DFT results

With ωB97X-D3(BJ), we obtain for gaseous LuF2⁻ (singlet, anion of: lutetium difluoride) a Hirshfeld charge on the Lu atom of -0.17 e and a Hirshfeld charge on each F atom of -0.41 e.